Simulation summary

At the HSE06 level, V₃TaO₁₀ (P1, No. 1) (remark: doubtful: it includes the strain energy of another functional's geometry) shows a mixing energy relative to Ta₂O₅ and V₂O₅ in the C2/c structure of 3.710 meV atom⁻¹.